compound & space group & system & method & shortest distance from Rh to the nearest Rh [Å] & shortest distance from Rh to the nearest Ta [Å] & shortest distance from Ta to the nearest Ta [Å] \\
\hline
Ta & Im-3m & random substitution of tantalum by rhodium, concentration of 3.0 per 100 host sites & DFT (PBEsol) & 2.93 & 2.73 & 2.78 \\